Calculated properties

α-Si3N4 (P31c), ε_biax = +1.2% in the (0001) plane; DFT (PBE); lattice strain perpendicular to the (0001) planes -0.620 %
Zn8S5Se3 (P3m1), +2% biaxial strain in the (0001) plane; DFT (PBEsol); lattice strain perpendicular to the (0001) planes -1.242 %
wurtzite Si0.5Ge0.5 (P63mc), ε_biax = +1.2% in the (0001) plane; DFT (r2SCAN); lattice strain perpendicular to the (0001) planes -0.279 %
GeBi4Te7 (P-3m1), ε_biax = -3% in the (0001) plane; rev-vdW-DF2; lattice strain perpendicular to the (0001) planes 3.359 %
InGaSeTe (R3m), ε_biax = -3% in the (0001) plane; PBE+D3(BJ); lattice strain perpendicular to the (0001) planes 2.286 %
ordered Ge0.6Si0.4 (R3m), ε_biax = -2.4% in the (0001) plane; DFT (PBE); lattice strain perpendicular to the (0001) planes 0.891 %
WMoS3Se (P3m1), +1.2% biaxial strain in the (0001) plane; r²SCAN+D3(BJ); lattice strain perpendicular to the (0001) planes -0.446 %
SiC (P63mc), ε_biax = +0.8% in the (0001) plane; DFT (PBE); lattice strain perpendicular to the (0001) planes -0.149 %
ordered AlP0.875As0.125 (R3m), ε_biax = +1.5% in the (0001) plane; DFT (PBE); lattice strain perpendicular to the (0001) planes -0.743 %
β-Ge3N4, ε_biax = +0.5% in the (0001) plane; DFT (PBE); lattice strain perpendicular to the (0001) planes -0.226 %
GeSb2Se2Te2 (R-3m), ε_biax = -3% in the (0001) plane; DFT (r2SCAN); lattice strain perpendicular to the (0001) planes 3.556 %
2H-WTe2, ε_biax = +1.5% in the (0001) plane; rev-vdW-DF2; lattice strain perpendicular to the (0001) planes -0.753 %
SnSSe (P3m1), ε_biax = -2.4% in the (0001) plane; r²SCAN+D3(BJ); lattice strain perpendicular to the (0001) planes 1.802 %
ordered Hg0.5Zn0.5Te (P3m1), ε_biax = -1.5% in the (0001) plane; DFT (PBE); lattice strain perpendicular to the (0001) planes 0.914 %
ordered TiSe1.5Te0.5 (P3m1), ε_biax = -0.5% in the (0001) plane; PBE+D3(BJ); lattice strain perpendicular to the (0001) planes 0.441 %
Ga2NAs (P3m1), ε_biax = -1.2% in the (0001) plane; DFT (PBEsol); lattice strain perpendicular to the (0001) planes 0.610 %
rhombohedral BiFeO3 (R3c), ε_biax = +3% in the (0001) plane; DFT (PBEsol); lattice strain perpendicular to the (0001) planes -2.297 %
BiSb3SeTe5 (R3m), ε_biax = +1% in the (0001) plane; PBE+D3(BJ); lattice strain perpendicular to the (0001) planes -1.049 %
Sb3As (R-3m), ε_biax = +3% in the (0001) plane; DFT (PBE); lattice strain perpendicular to the (0001) planes -3.465 %
InAl5N6 (P3m1), ε_biax = -2.4% in the (0001) plane; DFT-LDA; lattice strain perpendicular to the (0001) planes 1.399 %
ordered Sc0.5In0.5N (R-3m), ε_biax = +2% in the (0001) plane; DFT (PBE); lattice strain perpendicular to the (0001) planes -1.037 %
δ-MoN (P63mc), ε_biax = +0.75% in the (0001) plane; DFT (PBE); lattice strain perpendicular to the (0001) planes -0.421 %
ordered PtS0.75Se1.25 (P3m1), ε_biax = +1.2% in the (0001) plane; r²SCAN+D3(BJ); lattice strain perpendicular to the (0001) planes -2.730 %
HfVN2 (P-6m2), ε_biax = +1.2% in the (0001) plane; DFT (PBEsol); lattice strain perpendicular to the (0001) planes -0.644 %